Calculated properties

* Co2ZrSi2 [I4/mmm], (100) surface, 5.6 Å film: DFT-PBEsol electron work function 4.57 eV